First-principles data

MgCdZn$_{4}$O$_{6}$(100) surface (space group C2/m), d$_{slab}$ = 19.5 Å by r2SCAN → VBM depth below vacuum 5.6 eV
Sn$_{3}$S$_{4}$Se$_{2}$, two-dimensional crystal by HSE12 (remark: doubtful) → VBM depth below vacuum 7.1 eV
Al2Si2O7 (space group C2/m), (010) surface, 12.2 Å film by r2SCAN → VBM depth below vacuum 7.7 eV
WTe$_{2}$ (tungsten ditelluride) (space group P$\bar{6}$m2), two-dimensional crystal, 3-layer-thick film by rev-vdW-DF2 → VBM depth below vacuum 4.8 eV
RbVO$_{3}$ (rubidium metavanadate) (space group Pbcm), (010) surface plane, d$_{slab}$ = 22.6 Å by r2SCAN → VBM depth below vacuum 6.5 eV
MgO (space group P63mc), (10-10) surface, 11.3 Å film by revTPSS → VBM depth below vacuum 5.0 eV; vs lab value: MgO (Fm-3m): ionisation energy 6.7 eV (MIES)
Al2BAs3 (space group Imm2), (010) surface, 22.8 Å film by WC → VBM depth below vacuum 4.6 eV
ZrSHCl (space group R3m), two-dimensional crystal, 2-layer-thick film by r²SCAN+D3(BJ) (remark: doubtful) → VBM depth below vacuum 7.0 eV
PtSSe (space group Pm), two-dimensional crystal, 1-layer-thick film by TM → VBM depth below vacuum 5.9 eV
Li$_{2}$TeI$_{6}$ (space group R$\bar{3}$), two-dimensional crystal, 1-layer-thick film by HSE12s → VBM depth below vacuum 6.9 eV
CsTl$_{2}$NbTe$_{4}$(001) surface (space group I$\bar{4}$2m), d$_{slab}$ = 9.0 Å by r2SCAN → VBM depth below vacuum 5.5 eV
CaZrV$_{2}$O$_{8}$(100) surface (space group I$\bar{4}$m2), d$_{slab}$ = 10.5 Å by HSE06 → VBM depth below vacuum 8.4 eV
Cs$_{2}$AgCuBr$_{6}$(100) surface (space group I4/mmm), d$_{slab}$ = 14.8 Å by r2SCAN → VBM depth below vacuum 6.3 eV
K3Na3Bi2 (space group P3m1), (11-20) surface, 11.3 Å film by HSEsol → VBM depth below vacuum 3.2 eV
PbCO$_{2}$Cl(110) surface (space group C2/m), d$_{slab}$ = 4.1 Å by PBEsol → VBM depth below vacuum 6.8 eV
TaVMo$_{2}$O$_{11}$ (space group R3m), two-dimensional crystal, 1-layer-thick film by HSE06+D3 (remark: doubtful) → VBM depth below vacuum 9.9 eV